Computed values

PtCu<sub>2</sub>Y<sub>2</sub>Sr<sub>2</sub>BaO<sub>10</sub> in Cm | r²SCAN+U | D<sub>calc</sub>: 6.51 g/cc | ΔE vs. competing phases: 14 meV/atom
zirconium tin carbide (Zr<sub>5</sub>Sn<sub>2</sub>C<sub>3</sub>) in R-3m | Ziman's formula (on r²SCAN's electron-phonon coupling, with PBEsol's spin-orbit correction) | phonon-limited TCR at 300 K (r2SCAN, including any SOC correction): 0.394 % per K